## H/Ge(110) surface, H-covered everywhere but the reaction site, reaction C2H4(g) → C2H4* (addition to dangling bonds; one C atom bonds to each site) at two top atoms that face each other across a trough (bare Ge and bare Ge), 1.36 nm² surface cell
transition-state theory on HSE06-D3(BJ)//r2SCAN+rVV10 results
remark: r2SCAN+rVV10 missed its lab check on barriers
log10(rate/s⁻¹) per free site from the gas at 1 Torr, 300 °C: 4.6
log10(rate/s⁻¹) per free site from the gas at 1 Torr, 400 °C: 4.2
log10(rate/s⁻¹) per free site from the gas at 1 Torr, 500 °C: 3.9
lg(k/s⁻¹), adsorbed state → TS, at 300 °C: 10.6
lg(k/s⁻¹), adsorbed state → TS, at 400 °C: 11.0
lg(k/s⁻¹), adsorbed state → TS, at 500 °C: 11.2

## Si(100)-(2×1), with one F on each dimer atom, etch step (*Si)2(*SiF)SiF + CF2(g) → (*Si)(*SiF)SiF-CF2-*Si (CF2 inserting into the Si-Si back bond), 1.18 nm² cell
transition-state theory on HSE06-D3(BJ)//r2SCAN+rVV10 results
remark: r2SCAN+rVV10 missed its lab check on barriers; a barrierless path may exist; a lower path may exist
log10(r/s⁻¹) for barrier crossing per vacant site from the gas at 1 Torr and 25 °C: -3.1
log10(r/s⁻¹) for barrier crossing per vacant site from the gas at 1 Torr and 250 °C: -1.5
log10(r/s⁻¹) for barrier crossing per vacant site from the gas at 1 Torr and 600 °C: -0.4
log₁₀[k(25 °C)/s⁻¹] for reaction from the adsorbed complex: 4.3
log₁₀[k(250 °C)/s⁻¹] for reaction from the adsorbed complex: 7.2

## β-Si3N4(0001) with OH at 6.0 × 10¹⁴ cm⁻² and NH at 6.0 × 10¹⁴ cm⁻², reaction O-H* + InMe3 → O-InMe2* + CH4 (first ligand exchange), 1.50 nm² supercell
transition-state theory on RPBE//r2SCAN+rVV10 results
remark: r2SCAN+rVV10 missed its lab check on barriers
log10(r/s⁻¹) per free site from the gas at 1 Torr and 100 °C: -8.3
log10(r/s⁻¹) per free site from the gas at 1 Torr and 200 °C: -6.3
log10(r/s⁻¹) per free site from the gas at 1 Torr and 300 °C: -5.0
log10(r/s⁻¹) per free site from the gas at 1 Torr and 400 °C: -4.1

## clean Ge(001)-2×1, reaction BH3(g) → BH2* + H* (dissociative adsorption; BH2 goes to the Ge atom and H to the Sn atom) at neighbouring atoms of two dimers in one row (bare Ge and bare Sn), 2.56 nm² cell
transition-state theory on rev-vdW-DF2//r2SCAN+rVV10 results
remark: r2SCAN+rVV10 missed its lab check on barriers
log10(rate/s⁻¹) per free site from the gas at 1 Torr, 300 °C: 4.9
log10(rate/s⁻¹) per free site from the gas at 1 Torr, 400 °C: 4.6
log10(rate/s⁻¹) per free site from the gas at 1 Torr, 500 °C: 4.3
lg(k/s⁻¹), adsorbed state → TS, at 300 °C: 5.9
lg(k/s⁻¹), adsorbed state → TS, at 400 °C: 7.0
lg(k/s⁻¹), adsorbed state → TS, at 500 °C: 7.9

## otherwise H-covered 4H-SiC(000-1), reaction SiF4(g) → SiF3* + F* (dissociative adsorption) at two neighbouring top atoms (bare C and bare C), 0.98 nm² surface cell
transition-state theory on r2SCAN+rVV10 results
remark: this method missed its lab check on barriers; a barrierless path may exist; a lower path may exist; its electronic state is in doubt
log10(rate/s⁻¹) per free site from the gas at 1 Torr, 1100 °C: 1.6
log10(rate/s⁻¹) per free site from the gas at 1 Torr, 1350 °C: 1.9
log10(rate/s⁻¹) per free site from the gas at 1 Torr, 1600 °C: 2.1

## α-cristobalite SiO2(101) with 4.9 single silanols per nm², etch step (*NH)SiF3 + H2O(g) → *NH2 + SiF3(OH)(g) (H2O breaking the last Si-N back bond), 1.63 nm² cell
transition-state theory on HSE06-D3(BJ)//r2SCAN+rVV10 with a CCSD(T) cluster correction results
remark: r2SCAN+rVV10 missed its lab check on barriers; the reference surface relaxed to a lower form
log10(r/s⁻¹) for barrier crossing per vacant site from the gas at 1 Torr and 25 °C: -13.6
log10(r/s⁻¹) for barrier crossing per vacant site from the gas at 1 Torr and 250 °C: -7.1
log10(r/s⁻¹) for barrier crossing per vacant site from the gas at 1 Torr and 600 °C: -3.5

## hydroxylated α-Al2O3(0001), with 15.3 bridging OH per nm², reaction O-AlEt2* + O3 → O-AlEt(CH2CH2-OOOH)* (oxidant's insertion; following O-H* + AlEt3 → O-AlEt2* + C2H6; the grafted Al is bonded to one O and one OH of the surface), 1.37 nm² cell
transition-state theory on RPBE//r2SCAN+rVV10 results
remark: not checked against measurements; a barrierless path may exist; a lower path may exist; one determinant describes ozone poorly
log10(rate/s⁻¹) per free site from the gas at 1 Torr, 100 °C: -0.3
log10(rate/s⁻¹) per free site from the gas at 1 Torr, 200 °C: 0.2
log10(rate/s⁻¹) per free site from the gas at 1 Torr, 300 °C: 0.5
log10(rate/s⁻¹) per free site from the gas at 1 Torr, 400 °C: 0.8

## clean Si(001)-2×1, with its top two layers of Ge, reaction SiH3CH3(g) → SiH2CH3* + H* (dissociative adsorption) at the two atoms of one dimer (bare Ge and bare Ge), 2.36 nm² cell
transition-state theory on r2SCAN+rVV10 results
remark: this method missed its lab check on barriers; a lower path may exist
log10(rate/s⁻¹) per free site from the gas at 1 Torr, 400 °C: 0.6
log10(rate/s⁻¹) per free site from the gas at 1 Torr, 600 °C: 1.0
log10(rate/s⁻¹) per free site from the gas at 1 Torr, 800 °C: 1.3
log10(rate/s⁻¹) per free site from the gas at 1 Torr, 1000 °C: 1.6
lg(k/s⁻¹), adsorbed state → TS, at 400 °C: 7.7
lg(k/s⁻¹), adsorbed state → TS, at 600 °C: 8.7